Simulation summary

aqueous [Zr(C3H2O4)(OH)2(H2O)3] complex, distorted pentagonal bipyramidal, singlet, ligand bound by 2 carboxyl O; ligand, in any protonation state: malonate
functional: ωB97M-V/SMD//B3LYP-D4 with no outer waters
Wiberg bond order, Zr–carboxyl O (minimum): 0.49
highest WBI among the bonds from Zr to the ligand's carboxyl O atoms: 0.51
smallest Zr–O(hydroxide) Wiberg bond index (WBI): 0.78
greatest Wiberg bond index from Zr to a hydroxido ligand: 0.89
minimum zirconium–water Wiberg bond index: 0.29
highest WBI among the Zr–H2O bonds: 0.31